DFT results

Task: estimate the r2SCAN result for YAgIn<sub>2</sub>(0 2 1) (space group Cmcm, #63).
Answer: surface energy 0.89 J m⁻²

Q: What does r2SCAN give for the (001) surface of YNi3Si2 (space group C2/m)?
A: The surface energy is 1.97 J m⁻².

Q: What does r2SCAN give for the (11-21) surface of Rb2Sc2In2O7 (space group P-31m)?
A: The surface energy is 0.97 J m⁻².

Task: estimate the r²SCAN+rVV10 result for Ga<sub>5</sub>As<sub>3</sub>Te<sub>3</sub>(0 1 0) (space group Cm, #8).
Answer: surface energy 0.61 J m⁻²

Task: estimate the r2SCAN result for Ba<sub>4</sub>Ga<sub>2</sub>O<sub>7</sub>(1 0 0) (space group P2<sub>1</sub>/c, #14).
Answer: surface energy 0.57 J m⁻²

Task: estimate the r2SCAN result for Lu<sub>2</sub>CoAl<sub>3</sub>(10-10) (space group P6<sub>3</sub>/mmc, #194).
Answer: surface energy 1.48 J m⁻²

Q: What does r2SCAN give for HfMoO<sub>4</sub>(2 0 -1) (space group C2/m, #12)?
A: The surface energy is 0.98 J m⁻².

Task: estimate the r2SCAN result for Cu<sub>2</sub>SnSe<sub>2</sub>S(3 1 0) (space group Cmc2<sub>1</sub>, #36).
Answer: surface energy 0.32 J m⁻²

Q: What does r2SCAN give for ScCu<sub>3</sub>Ga<sub>2</sub>(11-20) (space group P6<sub>3</sub>/mmc, #194)?
A: The surface energy is 1.34 J m⁻².

Q: What does r2SCAN give for YZrN<sub>2</sub>(10-14) (space group R-3m, #166)?
A: The surface energy is 1.35 J m⁻².

Task: estimate the r2SCAN result for Zn<sub>3</sub>TeSe<sub>2</sub>(1 0 1) (space group Cc, #9).
Answer: surface energy 0.37 J m⁻²

Task: estimate the r2SCAN result for D019 Fe<sub>3</sub>Ge(10-10) (space group P6<sub>3</sub>/mmc, #194).
Answer: surface energy 1.47 J m⁻²

Task: estimate the r²SCAN+rVV10 result for AgInSnSe<sub>4</sub>(1 1 0) (space group I-4, #82).
Answer: surface energy 0.59 J m⁻²

Q: What does r²SCAN+rVV10 give for Hf<sub>2</sub>TiO<sub>6</sub>(1 1 0) (space group P4<sub>2</sub>/mnm, #136)?
A: The surface energy is 1.16 J m⁻².

Task: estimate the r2SCAN result for La<sub>2</sub>NiN<sub>3</sub>(1 1 0) (space group Immm, #71).
Answer: surface energy 1.01 J m⁻²

Q: What does r2SCAN give for Pb<sub>3</sub>GeO<sub>5</sub>(1 0 1) (space group P2<sub>1</sub>, #4)?
A: The surface energy is 0.31 J m⁻².

Q: What does r²SCAN+rVV10 give for the (210) surface of Na8Cd (space group I4/mmm)?
A: The surface energy is 0.30 J m⁻².

Task: estimate the r2SCAN result for Na<sub>3</sub>Sr<sub>2</sub>TaO<sub>6</sub>(1 0 3) (space group Fddd, #70).
Answer: surface energy 0.64 J m⁻²

Task: estimate the r²SCAN+rVV10 result for the (0 1 0) surface of arsenopyrite (iron arsenic sulfide) (spin-unpolarized).
Answer: surface energy 1.57 J m⁻²

Q: What does r2SCAN give for D019 MoIr<sub>3</sub>(10-13)?
A: The surface energy is 3.08 J m⁻².

Task: estimate the r2SCAN result for PbAs<sub>2</sub>O<sub>6</sub>(11-22) (space group P-31m, #162).
Answer: surface energy 0.56 J m⁻²

Q: What does r2SCAN give for CdAlBiTe(10-14) (space group R3m, #160)?
A: The surface energy is 0.48 J m⁻².

Q: What does r2SCAN give for the (101) surface of SrTi2Nb2O6 (space group P4/mmm)?
A: The surface energy is 1.57 J m⁻².

Task: estimate the r2SCAN result for Al<sub>5</sub>As<sub>3</sub>S<sub>3</sub>(1 0 0) (space group Pmm2, #25).
Answer: surface energy 0.71 J m⁻²